DFT results

ordered W₀.₂₅Mo₀.₇₅S₁.₇₅Se₀.₂₅ (space group Cm), neutral antisite selenium on the sulfur sublattice (Se_{S}) (site 7 of 7), 24-atom supercell, elemental reference states | rev-vdW-DF2 | E_form: 0.6 eV
Rb₂PdBr₄Cl₂ (space group I4/mmm), neutral vacancy on the chlorine sublattice (V_{Cl}), 36-atom supercell, elemental reference states | r²SCAN+D3(BJ) | E_form: 1.4 eV
Ir2CuAl4 (space group R-3m), neutral Cu vacancy, 49-atom cell, from the pure elements | PET-OMat-S (machine-learned potential) | E_form: 0.7 eV
uranium diantimonide (space group P4/nmm), neutral antimony interstitial (Sbᵢ), U-rich limit, 24-atom supercell | DFT-PBEsol (remark: doubtful: the cell, or its vacuum, may be too small for this result) | E_form: 1.8 eV
Hf₄GaAsN₂ (space group P6̄m2), neutral antisite gallium on the hafnium sublattice (Ga_{Hf}) (site 1 of 2), 32-atom supercell, elemental reference states | DFT-PBEsol | E_form: 4.2 eV
TiCu₂Sb (space group P4/mmm), neutral antisite titanium on the antimony sublattice (Ti_{Sb}), 32-atom supercell, elemental reference states | DFT-PBEsol | E_form: 1.2 eV
Zr₂Ta₂WC₅ (space group Cm), neutral vacancy on the zirconium sublattice (V_{Zr}) (site 1 of 2), 30-atom supercell, elemental reference states | vdW-DF2 (remark: doubtful: it includes the strain energy of another functional's geometry) | E_form: 3.6 eV
Ga5AlN6 (space group Pmm2), neutral N vacancy (site 4 of 4), 48-atom cell, from the pure elements | DFT-PBEsol | E_form: 3.9 eV